Computed values

Q: What does r²SCAN+rVV10 give for Cl3 Cu1 Fr1 [C222_1]?
A: The density is 4.88 g/cm³ and the energy above the convex hull of competing phases is 20 meV per atom.

Task: estimate the GGA-PBE result for TaCrFe4Ge2 [R-3m].
Answer: density 10.16 g/cm³, energy above the convex hull of competing phases 51 meV per atom, cohesive energy 5.04 eV atom⁻¹ and total DOS at the Fermi energy 0.64 per eV per atom

Task: estimate the r²SCAN result for Hf1 Ir1 Pt2 [Cmcm].
Answer: density 20.00 g/cm³, cohesive energy 7.23 eV atom⁻¹ and total DOS at the Fermi energy 0.50 per eV per atom

Task: estimate the r²SCAN+rVV10 result for Ag1 Cl2 Cu1 [P3m1].
Answer: density 4.97 g/cm³, energy above the convex hull of competing phases 67 meV per atom and cohesive energy 3.07 eV atom⁻¹

Q: What does r²SCAN give for Ca2 P4 Rh3 Zn1 [P-4m2]?
A: The density is 6.08 g/cm³, the energy above the convex hull of competing phases is 116 meV per atom, the cohesive energy is 4.47 eV atom⁻¹ and the total DOS at the Fermi energy is 0.29 per eV per atom.

Q: What does r²SCAN+U+rVV10 give for Cr1 H1 O2 Sr1 [P4/mmm]?
A: The density is 5.26 g/cm³ and the energy above the convex hull of competing phases is -83 meV per atom.

Q: What does r²SCAN+D4 give for Cl3 H3 N1 P1 [Cm]?
A: The density is 1.82 g/cm³ and the energy above the convex hull of competing phases is 129 meV per atom.

Q: What does r²SCAN give for EuTh2MgP4 [R-3m]?
A: The density is 6.48 g/cm³, the energy above the convex hull of competing phases is 48 meV per atom, the cohesive energy is 5.11 eV atom⁻¹ and the total DOS at the Fermi energy is 0.38 per eV per atom.